crystal; space group; method; enthalpy of formation [eV/atom]
LiOsGa2; Fm-3m; r2SCAN; -0.2